formula, space group, case, method, remark, result
amorphous In-Ga-Zn oxide (In:Ga:Zn = 2:1:3), -, "O atom (bonded to 1 Ga and 2 Zn; 2.95 Å from the defect) at an O vacancy holding one H (charge -1; as H on metal; the missing O was bonded to 2 In, 1 Ga and 1 Zn; nearest metals In at 2.1 Å, Zn at 2.1 Å, Ga at 2.1 Å, In at 2.2 Å and Zn at 3.3 Å)", DFT (r2SCAN), "such values missed their lab check; a learned potential made the glass; metals trap two of the electrons, and in HSE06 such forms are almost never as stable as charge +1; includes a lasting rearrangement of the glass", C_Q(¹⁷O) 2.34 MHz; electric field gradient asymmetry parameter 0.45
wurtzite AlN, P63mc, "C on N's site next to a vacancy of N, charge +1, spin 1/2, about Cs symmetry, nucleus: Al with 4 N at 1.89 Å, 3.13 Å from the atom with the most spin", DD-PBE0 on HSE06 geometries, the isotropic part lacks core polarization, isotropic ²⁷Al HFCC 8.59 MHz; axial hyperfine coupling constant b of ²⁷Al with A∥ = a + 2b 0.36 MHz
"Al(OH)2(H2O)-SbH2 + H2O2 reaction in water (Al–Sb bond oxidation, cluster model of AlSb)", -, "3 extra explicit H2O, [etchant] = 1 M, multistep oxidation pathway", LC-ωPBE-D3(BJ)/SMD//B3LYP-D4, "this method missed its lab check; the metal has fewer neighbors than in many solids, so may react far more easily than its film; the metal may hold too few waters; ωB97M-V's barriers on metals are below measured ones", Gibbs energy of activation at 25 °C taken as the largest increase from the reactants or any preceding minimum 65.8 kJ/mol; log10(k_Eyring/s⁻¹) per bond at 25 °C with 1 mol/L etchant 1.3
Ge(110) surface with each topmost Ge atom bonded to one H atom, -, "etch step (*Ge)(*GeH)2GeH + HCl(g) → (*Ge)(*GeH)GeHCl + *GeH2 (HCl breaking the Ge-Ge chain bond), cell area 1.36 nm²", HSE06-D3(BJ)//r2SCAN+rVV10 with a ωB97M-V cluster correction, not checked against measurements, adsorption energy ΔE_ads of the unreacted species (more negative = more strongly bound) -0.14 eV; energy of the product state with respect to the non-interacting reactants 0.34 eV
free-standing 2H-MoSe2 ML with Nb at one Mo site and an H atom adsorbed beside it, -, -, dielectric-dependent range-separated hybrid r2SCAN, -, stable charge state at midgap Fermi level 0.00 e; upper end of the range of stable charges 0.00 e; lowest stable charge state -1 e
wolfram, Im-3m, "migration of a substitutional Sn impurity atom into a neighboring V_W, jump distance 2.74 Å, fractional displacement (0.5, 0.5, 0.5)", LAK + a wind-force scattering model, the same calculation in r2SCAN missed its lab check; its sign is often wrong in transition metals, electron-wind coefficient K = Z*_wind ρ for current along the jump (negative for a push along the electron flow) 31 uOhm cm
wurtzite-structure GaN with 33.3% of its cation sites occupied by Gd, -, "(0001)-oriented film at +3% biaxial strain, single Ga32Gd16N48 special quasirandom structure", DFT-PBEsol, not checked against measurements, kt² 12.8 %
"polar orthorhombic HfO2 containing Ce on 6.25% of the cation sites in a planar arrangement, adjacent cation planes normal to the b axis being filled in turn", -, "cell and ions relaxed to zero stress, Hf30Ce2O64 cell, single-domain state, 1 along the long axis, 3 along P measured from the fluorite phase", DFT (r2SCAN), not checked against measurements, piezoelectric stress coefficient e33 -1.42 C m⁻²; piezoelectric stress coefficient e31 -1.83 C m⁻²; piezoelectric stress coefficient e32 -1.49 C m⁻²; piezoelectric stress coefficient e15 -0.27 C m⁻²; piezoelectric stress coefficient e24 0.62 C m⁻²
reaction Ru(tmm)(CO)2* → Ru(CO)2* + tmm* on Ru(0001) precovered with 9.8 O per nm², -, "1.02 nm² cell, tmm: trimethylenemethane", RPBE//rev-vdW-DF2, "the layer rearranges into a higher form than its reference, and a lower one may exist; the barrier may be too low, as DFT didn't follow the whole path; DFT didn't follow the whole path", "activation energy from the adsorbed reactant 4.05 eV; reverse activation barrier from the separately adsorbed products 4.34 eV; ΔE_a,app (covered − clean), with gas-phase reference states 4.90 eV"
a 3-layer stack of GaSe in AbbA BaaB AbbA stacking, -, "sites lettered from the bottom, anions in capitals", HSE06 on r2SCAN+rVV10 geometries, not checked against measurements, calculated band gap E_g 2.25 eV
gaseous GaCl(NMe2)2, -, name: chlorobis(dimethylamido)gallium, PBE0-D3(BJ)//ωB97X-D3(BJ), -, vertical IP 7.70 eV
interstitial O in amorphous InGaZnO4 (cooled at 270 K/ps), -, "at a site where it rests at charge 0 as a peroxide ion, with O bonded to Zn at 1.91 Å, Ga at 2.05 Å, and O bonded to Ga at 1.98 Å, Zn at 1.99 Å", HSE06 (relaxed in HSE06), "a learned potential made the glass; not checked against measurements, and a related check on crystals missed; the RPA puts such levels lower in energy; one site in one model", E_CBM - E(0/2−) 1.14 eV
near-interface O vacancy in Si4O5N2/Si(001), -, "interface 2, depth 1.3 Å into a-Si4O5N2, 2 silicon neighbors", hybrid DFT (HSE06), one site in one model; shallow levels aren't counted, thermodynamically stable charge state across the entire band gap of Si 0.00 e
a-InGaZnO (In:Ga:Zn = 4:1:1), -, "O atom (bonded to 1 In and 2 Ga at 1.81 to 2.35 Å), melt-quench model no. 2, without defects", DFT (r2SCAN), such values missed their lab check; a learned potential made the glass, C_Q(¹⁷O) 4.71 MHz; electric field gradient asymmetry parameter 0.81
rutile TiO2 with 2 Al for Ti and 1 O vacancy in 8 formula units, -, "lowest arrangement found, (101) film at +1% biaxial strain, space group P1, the ideal rutile cell's axes", DFT (LDA), not checked against measurements; undoped rutile TiO2 comes out much too soft; includes local shifts around the defects, average polar displacement of Ti along a 0.039 Å; mean polar displacement Δ_Ti along b 0.039 Å; mean Ti polar displacement ⟨u_c⟩ 0.041 Å; ionic polarization calculated from formal charges 12.7 μC cm⁻²
dissociation of adsorbed Ir(CH2CHCH2) into adsorbed Ir(CH2CCH2) and an adsorbed H atom on Si-terminated IrSi(011) (axes b < a < c), -, -, optB88-vdW//rev-vdW-DF2, this method puts whole depositions too far uphill, "reaction energy E_rxn, non-interacting separate adsorbates 0.80 eV"